Q: What does DFT (LDA) give for Ag2SeSiSrTe3 (space group P1) (remark: doubtful: it includes the strain energy of another functional's geometry)?
A: The formation enthalpy is -0.46 eV atom⁻¹.

Q: What does DFT-HSE06 give for AlNOZn (space group Pca2_1)?
A: The formation enthalpy is -1.57 eV atom⁻¹.

Q: What does DFT-HSE06 give for Al5AsNP3 (space group Imm2) (remark: doubtful: it includes the strain energy of another functional's geometry)?
A: The formation enthalpy is -0.69 eV atom⁻¹.

Q: What does DFT-HSE06 give for CuGa3Ti3 (space group C2/m) (remark: doubtful: it includes the strain energy of another functional's geometry)?
A: The formation enthalpy is -0.38 eV atom⁻¹.

Task: estimate the MACE-MPA-0 (machine-learned potential) result for B6HfSc2 (space group P6/mmm).
Answer: formation enthalpy -0.94 eV atom⁻¹

Task: estimate the r2SCAN-L result for Hf2STe3 (space group C2/m) (remark: doubtful: it includes the strain energy of another functional's geometry).
Answer: formation enthalpy -1.14 eV atom⁻¹

Task: estimate the AM05 result for CrGa2Ti2 (space group P4/mbm) (remark: doubtful: it includes the strain energy of another functional's geometry).
Answer: formation enthalpy -0.24 eV atom⁻¹

Q: What does r2SCAN+SOC give for IrGe2 (space group Fm-3m) (remark: doubtful: it includes the strain energy of another functional's geometry)?
A: The formation enthalpy is -0.21 eV atom⁻¹.

Task: estimate the DFT-PBEsol result for C2N5Nb2W5 (space group P-6m2).
Answer: formation enthalpy -0.65 eV atom⁻¹

Task: estimate the DFT-PBEsol result for CaCo2NSi2 (space group I4/mmm).
Answer: formation enthalpy -0.81 eV atom⁻¹

Q: What does PET-MAD-S 1.6 (machine-learned potential) give for K2CdGeSe4 (space group I-42m)?
A: The formation enthalpy is -0.98 eV atom⁻¹.

Task: estimate the DFT-PBEsol result for LaNa2SSbTe3 (space group Pm).
Answer: formation enthalpy -0.98 eV atom⁻¹

Q: What does rVV10 give for HfTe6Ti (space group P1)?
A: The formation enthalpy is -0.49 eV atom⁻¹.

Q: What does DFT-r2SCAN give for CMo2N2Ta (space group P-6m2)?
A: The formation enthalpy is -0.70 eV atom⁻¹.

Task: estimate the r2SCAN+D3(BJ) result for GeS4Si (space group I4_1/a).
Answer: formation enthalpy -0.61 eV atom⁻¹

Task: estimate the PET-OMat-S (machine-learned potential) result for CoCu2Ni4 (space group C2/m).
Answer: formation enthalpy 0.03 eV atom⁻¹

Q: What does DFT-PBEsol give for AgW5 (space group Cmmm)?
A: The formation enthalpy is 0.45 eV atom⁻¹.

Q: What does r2SCAN+rVV10 give for In4S3Sb4Se (space group Cm) (remark: doubtful: it includes the strain energy of another functional's geometry)?
A: The formation enthalpy is -0.45 eV atom⁻¹.

Q: What does MS-B86bl give for B2Nb4SSn (space group P-6m2) (remark: doubtful: it includes the strain energy of another functional's geometry)?
A: The formation enthalpy is -0.68 eV atom⁻¹.

Task: estimate the PET-MAD-S 1.6 (machine-learned potential) result for Bi2CuTi4 (space group I4/mcm).
Answer: formation enthalpy -0.20 eV atom⁻¹

Q: What does r2SCAN+SOC give for B4InN4P (space group R3m)?
A: The formation enthalpy is -0.22 eV atom⁻¹.

Task: estimate the DFT-r2SCAN result for Ca2LaAg2Ge2 (space group R-3m).
Answer: formation enthalpy -0.54 eV atom⁻¹

Q: What does vdW-DF-cx give for AuPt2 (space group I4/mmm) (remark: doubtful: it includes the strain energy of another functional's geometry)?
A: The formation enthalpy is 0.06 eV atom⁻¹.

Q: What does DFT-r2SCAN give for Ti2VC3 (space group I4/mmm)?
A: The formation enthalpy is -0.88 eV atom⁻¹.